Simulation summary

Calculations on the (010) surface of Bi2Mo3O12 in P21/c (ending in O over 5 O, from the bulk band edges) with DFT (r2SCAN) yield an E_vac − E_VBM of 7.61 eV.

With DFT (r2SCAN), we obtain for the (105) surface plane of orthorhombic Sc5AsS4 in No. 71 (top layer Sc5AsS4, then Sc5AsS4) a displacement of surface sulfur atoms away from the middle of the slab of 0.08 Å and a displacement of surface arsenic atoms away from the middle of the slab of 0.29 Å.